Calculated properties

orthorhombic La2Ir2In (space group Immm); r²SCAN; formation energy -0.74 eV/atom